a-InGaZnO$_{4}$ at a low density of 4.75 g/cm³, O atom (bonded to 3 In; 3.40 Å from the defect) at interstitial H (charge -1; as a hydroxyl; nearest metals In at 2.5 Å, Zn at 2.5 Å, In at 2.8 Å, Ga at 2.9 Å and In at 3.0 Å) by HSE06 on r²SCAN geometries (remark: such values missed their lab check; a learned potential made the glass; metals trap two of the electrons, and in HSE06 such forms are almost never as stable as charge +1) -> ¹⁷O QCC (C_Q) 5.80 MHz
Ga$_{2}$O$_{3}$ in the amorphous phase, O atom (bonded to 3 Ga; 3.95 Å from the defect) at interstitial H (charge -1; as a hydroxyl; nearest metals Ga at 2.5 Å, Ga at 2.6 Å, Ga at 2.6 Å, Ga at 2.7 Å and Ga at 3.0 Å) by HSE06 on r²SCAN geometries (remark: such values missed their lab check; a learned potential made the glass; metals trap two of the electrons, and in HSE06 such forms are almost never as stable as charge +1) -> ¹⁷O QCC (C_Q) 5.68 MHz
In$_{2}$O$_{3}$ in the amorphous phase, O atom (bonded to 4 In; 2.28 Å from the defect) at interstitial H (charge +1; as a hydroxyl; nearest metals In at 2.5 Å, In at 2.5 Å, In at 2.6 Å, In at 2.7 Å and In at 2.8 Å) by LAK on r²SCAN geometries (remark: such values missed their lab check; a learned potential made the glass) -> ¹⁷O QCC (C_Q) -2.56 MHz
amorphous multicomponent oxide with In, Ga and Zn cations in a mole ratio of 1:3:6, O atom (bonded to 1 Ga and 3 Zn; 3.21 Å from the defect) at interstitial H (charge -1; as H on metal; nearest metals Zn at 1.7 Å, Zn at 1.7 Å, Ga at 2.6 Å, Zn at 2.7 Å and Ga at 3.0 Å) by HSE06 on r²SCAN geometries (remark: such values missed their lab check; a learned potential made the glass; usually not the lowest form at this charge) -> ¹⁷O QCC (C_Q) 2.46 MHz
amorphous multicomponent oxide with In, Ga and Zn cations in a mole ratio of 3:1:2, O atom (bonded to 2 In and 2 Zn; 3.26 Å from the defect) at an O vacancy holding one H (charge -1; as H on metal; the missing O was bonded to 2 In and 1 Ga; nearest metals In at 2.0 Å, In at 2.3 Å, Ga at 2.4 Å, Ga at 3.0 Å and Zn at 3.5 Å) by LAK on r²SCAN geometries (remark: such values missed their lab check; a learned potential made the glass; metals trap two of the electrons, and in HSE06 such forms are almost never as stable as charge +1) -> ¹⁷O QCC (C_Q) -3.04 MHz
amorphous multicomponent oxide with In, Ga and Zn cations in a mole ratio of 2:2:1, O atom (bonded to 3 In and 1 Ga at 2.02 to 2.46 Å), melt-quench model no. 5, without defects by HSE06 on r²SCAN geometries (remark: such values missed their lab check; a learned potential made the glass) -> ¹⁷O QCC (C_Q) 3.09 MHz
amorphous multicomponent oxide with In, Ga and Zn cations in a mole ratio of 1:3:2, O atom (bonded to 2 Ga and 1 Zn; to 3 Ga and 1 Zn without the defect; 3.03 Å from the defect) at an O vacancy holding one H (charge -1; as H on metal; the missing O was bonded to 2 In, 1 Ga and 1 Zn; nearest metals In at 2.0 Å, In at 2.2 Å, Ga at 2.2 Å, Zn at 2.3 Å and Ga at 3.5 Å) by LAK on r²SCAN geometries (remark: such values missed their lab check; a learned potential made the glass; metals trap two of the electrons, and in HSE06 such forms are almost never as stable as charge +1) -> ¹⁷O QCC (C_Q) -4.06 MHz
amorphous multicomponent oxide with In, Ga and Zn cations in a mole ratio of 1:2:1, O atom (bonded to 2 In and 2 Zn; 3.59 Å from the defect) at interstitial H (charge -1; as H on metal; nearest metals Zn at 1.8 Å, In at 1.9 Å, Zn at 2.8 Å, Ga at 3.0 Å and Zn at 3.2 Å) by LAK on r²SCAN geometries (remark: such values missed their lab check; a learned potential made the glass; usually not the lowest form at this charge; includes a lasting rearrangement of the glass) -> ¹⁷O QCC (C_Q) -1.69 MHz